DFT results

r²SCAN gives intermetallic Nb₁₂PdAl₃ (Pmmm, No. 47) an elastic constant (C11) of 296 GPa, an elastic constant (C12) of 112 GPa, an elastic constant (C13) of 116 GPa, an elastic constant (C22) of 297 GPa, an elastic constant (C23) of 113 GPa and an elastic constant (C33) of 293 GPa.
r²SCAN predicts that the copper iron chromium selenide CuFeCr₄Se₈ (F-43m, No. 216) has an elastic constant (C11) of 118 GPa, an elastic constant (C12) of 57.9 GPa and an elastic constant (C44) of 39.5 GPa.
r2SCAN+U predicts that NaFe₂(HPO₄)(PO₄) (P-1, No. 2) has an elastic constant (C45) of 2.2 GPa, an elastic constant (C46) of 5.4 GPa and an elastic constant (C56) of 1.0 GPa.
r2SCAN+rVV10 gives C2H10Cl2N2 (P21/c) an elastic constant (C46) of 0.0 GPa.
r²SCAN predicts that the barium palladium rhodium oxide BaPdRhO₆ (P312, No. 149) has an elastic constant (C11) of 172 GPa, an elastic constant (C12) of 93.6 GPa, an elastic constant (C13) of 62.9 GPa, an elastic constant (C33) of 112 GPa, an elastic constant (C44) of 33.6 GPa and an elastic constant (C15) of -13.1 GPa.
r²SCAN gives the titanium oxide Ti₄O (Pmmm, No. 47) an elastic constant (C11) of 246 GPa, an elastic constant (C12) of 55.7 GPa, an elastic constant (C13) of 83.0 GPa, an elastic constant (C22) of 321 GPa, an elastic constant (C23) of 80.3 GPa and an elastic constant (C33) of 311 GPa.
r²SCAN gives Y3CoNi (C2/m) an elastic constant (C44) of 29.0 GPa, an elastic constant (C55) of 16.2 GPa, an elastic constant (C66) of 28.5 GPa, an elastic constant (C15) of -1.2 GPa, an elastic constant (C25) of 8.0 GPa and an elastic constant (C35) of -1.2 GPa.
r²SCAN gives ditungsten nitride (W₂N) (P6₃/mmc, No. 194) an elastic constant (C11) of 550 GPa, an elastic constant (C12) of 334 GPa, an elastic constant (C13) of 216 GPa, an elastic constant (C33) of 742 GPa and an elastic constant (C44) of 135 GPa.
r2SCAN+rVV10 predicts that C₂H₈ClN₅O (P-1, No. 2) has an elastic constant (C11) of 54.8 GPa, an elastic constant (C12) of 1.7 GPa, an elastic constant (C13) of 15.7 GPa, an elastic constant (C22) of 27.5 GPa, an elastic constant (C23) of 8.2 GPa and an elastic constant (C33) of 52.7 GPa.
r²SCAN gives Sr(PF6)F (P-1) an elastic constant (C44) of 23.7 GPa, an elastic constant (C55) of 8.8 GPa, an elastic constant (C66) of 15.1 GPa, an elastic constant (C14) of 2.9 GPa, an elastic constant (C15) of 2.6 GPa and an elastic constant (C16) of 3.8 GPa.
r²SCAN predicts that AgAsO₃ (C2/m, No. 12) (remark: elastically unstable) has an elastic constant (C44) of -13.6 GPa, an elastic constant (C55) of 27.8 GPa, an elastic constant (C66) of 63.1 GPa, an elastic constant (C15) of 4.1 GPa, an elastic constant (C25) of -10.4 GPa and an elastic constant (C35) of -7.6 GPa.
r²SCAN predicts that BaF4 (P21/m) has an elastic constant (C11) of 114 GPa, an elastic constant (C12) of 45.9 GPa, an elastic constant (C13) of 66.0 GPa, an elastic constant (C22) of 93.5 GPa, an elastic constant (C23) of 34.7 GPa and an elastic constant (C33) of 101 GPa.
r²SCAN predicts that PtSiSb (Pbca, No. 61) has an elastic constant (C11) of 310 GPa, an elastic constant (C12) of 76.2 GPa, an elastic constant (C13) of 52.9 GPa, an elastic constant (C22) of 278 GPa, an elastic constant (C23) of 73.4 GPa and an elastic constant (C33) of 233 GPa.
r2SCAN+rVV10 gives the palladium platinum telluride PdPtTe₄ (P2/m, No. 10) an elastic constant (C46) of -13.7 GPa.
r²SCAN predicts that CaMnPH (P4/nmm, No. 129) has an elastic constant (C11) of 137 GPa, an elastic constant (C12) of 20.4 GPa, an elastic constant (C13) of 31.6 GPa, an elastic constant (C33) of 70.2 GPa, an elastic constant (C44) of 42.0 GPa and an elastic constant (C66) of 45.2 GPa.
r²SCAN gives intermetallic HfTaMo (Imma, No. 74) an elastic constant (C44) of 76.9 GPa, an elastic constant (C55) of 57.6 GPa and an elastic constant (C66) of 60.2 GPa.